formula & space group & method & shear modulus [GPa] & Young's modulus of elasticity [GPa] \\
\hline
In$_{9}$Ni$_{13}$ & No. 164 & DFT-r2SCAN & 54 & 145 \\